{"compound": "orthorhombic Ni2BaP4", "system": "crystal structure from r²SCAN, cell edges a, b, c in order of increasing length", "method": "r2SCAN + spin-orbit coupling", "ballistic conductance per unit area across the (111) plane [×10¹⁵ S/m²]": 0.338}
{"compound": "Pb3Ca5", "space_group": "#193", "system": "crystal structure from r2SCAN", "method": "DFT-PBEsol", "ballistic conductance per unit area across the (0001) plane [×10¹⁵ S/m²]": 0.321, "ballistic conductance per unit area across the (10-10) plane [×10¹⁵ S/m²]": 0.141, "ballistic conductance per unit area across the (11-20) plane [×10¹⁵ S/m²]": 0.140, "ballistic conductance per unit area across the (10-11) plane [×10¹⁵ S/m²]": 0.268}
{"compound": "PdNbSi", "space_group": "#62", "system": "r2SCAN cell and atomic positions, with c > a > b", "method": "DFT-r2SCAN", "ballistic conductance per unit area across the (111) plane [×10¹⁵ S/m²]": 0.387}
{"compound": "RuTiSi", "space_group": "#62", "system": "r2SCAN cell and atomic positions, with c > a > b", "method": "DFT-r2SCAN", "ballistic conductance per unit area across the (001) plane [×10¹⁵ S/m²]": 0.126, "ballistic conductance per unit area across the (100) plane [×10¹⁵ S/m²]": 0.102, "ballistic conductance per unit area across the (010) plane [×10¹⁵ S/m²]": 0.130, "ballistic conductance per unit area across the (110) plane [×10¹⁵ S/m²]": 0.122, "ballistic conductance per unit area across the (101) plane [×10¹⁵ S/m²]": 0.115, "ballistic conductance per unit area across the (011) plane [×10¹⁵ S/m²]": 0.135}
{"compound": "Ni4Hf3Ge4", "space_group": "#71", "system": "crystal structure from r²SCAN, cell edges a, b, c in order of increasing length", "method": "DFT-HSE06", "ballistic conductance per unit area across the (001) plane [×10¹⁵ S/m²]": 0.153, "ballistic conductance per unit area across the (100) plane [×10¹⁵ S/m²]": 0.256, "ballistic conductance per unit area across the (010) plane [×10¹⁵ S/m²]": 0.196, "ballistic conductance per unit area across the (110) plane [×10¹⁵ S/m²]": 0.244, "ballistic conductance per unit area across the (101) plane [×10¹⁵ S/m²]": 0.254, "ballistic conductance per unit area across the (011) plane [×10¹⁵ S/m²]": 0.201}
{"compound": "Ni2YP2", "space_group": "#139", "system": "crystal structure from r2SCAN", "method": "DFT-HSE06", "ballistic conductance per unit area across the (001) plane [×10¹⁵ S/m²]": 0.497, "ballistic conductance per unit area across the (100) plane [×10¹⁵ S/m²]": 0.439, "ballistic conductance per unit area across the (110) plane [×10¹⁵ S/m²]": 0.425, "ballistic conductance per unit area across the (101) plane [×10¹⁵ S/m²]": 0.461, "ballistic conductance per unit area across the (111) plane [×10¹⁵ S/m²]": 0.441}
{"compound": "Cd3Sc", "space_group": "#194", "system": "crystal structure from r2SCAN", "method": "DFT-HSE06", "ballistic conductance per unit area across the (0001) plane [×10¹⁵ S/m²]": 0.537, "ballistic conductance per unit area across the (10-10) plane [×10¹⁵ S/m²]": 0.481, "ballistic conductance per unit area across the (11-20) plane [×10¹⁵ S/m²]": 0.490, "ballistic conductance per unit area across the (10-11) plane [×10¹⁵ S/m²]": 0.526}
{"compound": "IrTa", "space_group": "#51", "system": "r2SCAN-relaxed structure, b < c < a", "method": "DFT-r2SCAN", "ballistic conductance per unit area across the (001) plane [×10¹⁵ S/m²]": 0.719, "ballistic conductance per unit area across the (100) plane [×10¹⁵ S/m²]": 0.640, "ballistic conductance per unit area across the (010) plane [×10¹⁵ S/m²]": 0.954, "ballistic conductance per unit area across the (110) plane [×10¹⁵ S/m²]": 0.955, "ballistic conductance per unit area across the (101) plane [×10¹⁵ S/m²]": 0.723, "ballistic conductance per unit area across the (011) plane [×10¹⁵ S/m²]": 0.958}
{"compound": "AlNiHf", "space_group": "#189", "system": "crystal structure from r2SCAN", "method": "DFT-HSE06", "ballistic conductance per unit area across the (0001) plane [×10¹⁵ S/m²]": 0.585, "ballistic conductance per unit area across the (10-10) plane [×10¹⁵ S/m²]": 0.0908, "ballistic conductance per unit area across the (11-20) plane [×10¹⁵ S/m²]": 0.0903, "ballistic conductance per unit area across the (10-11) plane [×10¹⁵ S/m²]": 0.509}
{"compound": "Pb3Lu5", "space_group": "#193", "system": "crystal structure from r2SCAN", "method": "r2SCAN + spin-orbit coupling", "ballistic conductance per unit area across the (0001) plane [×10¹⁵ S/m²]": 0.207, "ballistic conductance per unit area across the (10-10) plane [×10¹⁵ S/m²]": 0.139, "ballistic conductance per unit area across the (11-20) plane [×10¹⁵ S/m²]": 0.142, "ballistic conductance per unit area across the (10-11) plane [×10¹⁵ S/m²]": 0.186}
{"compound": "Rh3YB2", "space_group": "#191", "system": "crystal structure from r2SCAN", "method": "DFT-r2SCAN", "ballistic conductance per unit area across the (0001) plane [×10¹⁵ S/m²]": 0.976, "ballistic conductance per unit area across the (10-10) plane [×10¹⁵ S/m²]": 0.336, "ballistic conductance per unit area across the (11-20) plane [×10¹⁵ S/m²]": 0.339, "ballistic conductance per unit area across the (10-11) plane [×10¹⁵ S/m²]": 0.835}
{"compound": "In2PdSr", "space_group": "#63", "system": "crystal structure from r2SCAN, cell edges a, c, b in order of increasing length", "method": "DFT-HSE06", "ballistic conductance per unit area across the (001) plane [×10¹⁵ S/m²]": 0.462, "ballistic conductance per unit area across the (100) plane [×10¹⁵ S/m²]": 0.385, "ballistic conductance per unit area across the (010) plane [×10¹⁵ S/m²]": 0.343, "ballistic conductance per unit area across the (110) plane [×10¹⁵ S/m²]": 0.383, "ballistic conductance per unit area across the (101) plane [×10¹⁵ S/m²]": 0.409, "ballistic conductance per unit area across the (011) plane [×10¹⁵ S/m²]": 0.442}
{"compound": "Heusler Pd2ScAl", "space_group": "Fm-3m", "method": "DFT-HSE06", "remark": "not checked against measurements; the lattice has imaginary phonons at 295 K in one or more functionals", "ballistic conductance per unit area across the (001) plane [×10¹⁵ S/m²]": 0.698, "ballistic conductance per unit area across the (110) plane [×10¹⁵ S/m²]": 0.793, "ballistic conductance per unit area across the (111) plane [×10¹⁵ S/m²]": 0.858, "ballistic conductance per area, mean over all planes [×10¹⁵ S/m²]": 0.789}
{"compound": "AuHf", "space_group": "#129", "system": "crystal structure from r2SCAN", "method": "DFT-PBEsol", "ballistic conductance per unit area across the (001) plane [×10¹⁵ S/m²]": 0.396, "ballistic conductance per unit area across the (100) plane [×10¹⁵ S/m²]": 0.584, "ballistic conductance per unit area across the (110) plane [×10¹⁵ S/m²]": 0.558, "ballistic conductance per unit area across the (101) plane [×10¹⁵ S/m²]": 0.559, "ballistic conductance per unit area across the (111) plane [×10¹⁵ S/m²]": 0.542}
{"compound": "Rb2Au3Tl", "space_group": "Pmma", "system": "r2SCAN structure, axes a < b < c", "method": "DFT-PBEsol", "ballistic conductance per unit area across the (001) plane [×10¹⁵ S/m²]": 0.0730, "ballistic conductance per unit area across the (100) plane [×10¹⁵ S/m²]": 0.106, "ballistic conductance per unit area across the (010) plane [×10¹⁵ S/m²]": 0.0696, "ballistic conductance per unit area across the (110) plane [×10¹⁵ S/m²]": 0.0971, "ballistic conductance per unit area across the (101) plane [×10¹⁵ S/m²]": 0.0982, "ballistic conductance per unit area across the (011) plane [×10¹⁵ S/m²]": 0.0693}
{"compound": "PdIn", "space_group": "Pm-3m", "method": "LAK", "remark": "not checked against measurements", "ballistic conductance per unit area across the (001) plane [×10¹⁵ S/m²]": 0.823, "ballistic conductance per unit area across the (110) plane [×10¹⁵ S/m²]": 0.810, "ballistic conductance per unit area across the (111) plane [×10¹⁵ S/m²]": 0.843, "ballistic conductance per area, mean over all planes [×10¹⁵ S/m²]": 0.823}